Q: What does MACE-MPA-0 (machine-learned potential) give for B₂AsN (space group P4̄m2, no. 115) ((001)-plane biaxial strain: +1.5%) (remark: doubtful: it relaxed to a cell whose proportions differ from the given one's by over 8%)?
A: The mean atomic volume is 9.9 Å³/atom.

Q: What does HSE03 give for InGa₃BSb₅ (space group R3m, no. 160)?
A: The mean atomic volume is 28.0 Å³/atom.